{"formula": "wurtzite AlN", "sg": "No. 186", "case": "gallium-nitrogen pair (Ga_Al–N_i), charge +2, spin 1/2, about C1 symmetry, nucleus: N with 4 Al at 1.83 to 1.90 Å, 3.7 Å from the atom with the most spin", "xc": "r2SCAN on HSE06 geometries", "quadrupolar coupling constant CQ for nitrogen-14 [MHz]": -0.36, "Voronoi spin population of the atom [electrons]": 0.030}
{"formula": "MgO", "sg": "No. 225", "case": "nitrogen-hydrogen pair (N_O–H_i), charge -1, spin 1/2, about Cs symmetry, nucleus: N with 6 Mg at 2.03 to 2.06 Å, part of the defect, 3.43 Å from the atom with the most spin", "xc": "r2SCAN on HSE06 geometries", "remark": "this charge is never the stable one", "quadrupolar coupling constant CQ for nitrogen-14 [MHz]": -0.05, "Voronoi spin population of the atom [electrons]": -0.002}
{"formula": "zinc-blende GaP", "sg": "F-43m", "case": "N on P's site next to a vacancy of Ga, charge -1, spin 1, about C3v symmetry, nucleus: N with 3 Ga at 1.91 Å, part of the defect, 4.12 Å from the atom with the most spin", "xc": "r2SCAN on HSE06 geometries", "quadrupolar coupling constant CQ for nitrogen-14 [MHz]": -3.24, "Voronoi spin population of the atom [electrons]": 0.005}
{"formula": "beta-Si3N4", "sg": "P63/m", "case": "Si on N's site next to Si on N's site, charge +1, spin 1/2, on the N site with 3 Si at a mean 1.73 Å and the N site with 3 Si at a mean 1.73 Å, about C3 symmetry, nucleus: N with 3 Si at 1.78 Å, 5.29 Å from the atom with the most spin", "xc": "r2SCAN on HSE06 geometries", "remark": "this charge is never the stable one", "quadrupolar coupling constant CQ for nitrogen-14 [MHz]": -1.38, "Voronoi spin population of the atom [electrons]": 0.066}
{"formula": "wurtzite GaN", "sg": "No. 186", "case": "strontium substitutional on gallium, charge +1, spin 1, about Cs symmetry, nucleus: N with 4 Ga at 1.92 to 1.96 Å, 2.84 Å from the atom with the most spin, mean of 2 alike", "xc": "r2SCAN on HSE06 geometries", "quadrupolar coupling constant CQ for nitrogen-14 [MHz]": 0.29, "Voronoi spin population of the atom [electrons]": 0.066}
{"formula": "hexagonal BN", "case": "silicon-vacancy pair (Si_B–Va_B), at the measured lattice, charge -1, spin 1/2, about C1 symmetry, nucleus: N with 3 B at 1.43 to 1.47 Å, 2.43 Å from the atom with the most spin", "xc": "r2SCAN on HSE06 geometries", "quadrupolar coupling constant CQ for nitrogen-14 [MHz]": 0.09, "Voronoi spin population of the atom [electrons]": 0.029}
{"formula": "ordered Hf0.5Zr0.5O2", "sg": "No. 7", "case": "carbon-nitrogen pair (C_O–N_O), polar orthorhombic phase, Hf and Zr in alternate (001) planes, charge 0, spin 1/2, on the O site with 2 Hf and 2 Zr at a mean 2.19 Å and the O site with 2 Hf and 2 Zr at a mean 2.19 Å, about C1 symmetry, nucleus: N with 1 C at 1.43 Å, 2 Zr at 2.15 to 2.17 Å and 2 Hf at 2.41 to 2.56 Å, part of the defect, 1.43 Å from the atom with the most spin", "xc": "DFT-HSE06", "remark": "the sign means little, as η is near 1", "quadrupolar coupling constant CQ for nitrogen-14 [MHz]": -2.55, "EFG asymmetry parameter η": 0.90}
{"formula": "hexagonal La2O3", "sg": "No. 164", "case": "nitrogen-yttrium pair (N_O–Y_La), charge 0, spin 1/2, on the O site with 6 La at a mean 2.73 Å, about Cs symmetry, nucleus: N with 1 Y at 2.69 Å, 5 La at 2.71 to 2.87 Å and 2 O at 3.05 Å, part of the defect and with the most spin", "xc": "r2SCAN on HSE06 geometries", "quadrupolar coupling constant CQ for nitrogen-14 [MHz]": 6.07, "Voronoi spin population of the atom [electrons]": 0.883}